FeCoB2 [P21/m]
functional: DFT (PBE)
lattice constant a: 3.960 Å
unit-cell parameter b: 3.009 Å
c-axis lattice parameter: 5.273 Å
density ρ: 7.211 g cm⁻³
mean NN distance: 1.959 Å
conventional unit-cell parameter β: 90.71 degrees